DFT results

* alpha-quartz silica, Ga–H defect pair (Ga_Si–H_i), charge-state-specific ground-state geometry: hybrid DFT (HSE06) (remark: not checked against measurements) E(0/1+) - E_VBM 0.21 eV, rate of change with pressure of ET − EV for the (+1/0) level 16 meV/GPa, ∂(E_CBM − ε(+1/0))/∂P 89 meV/GPa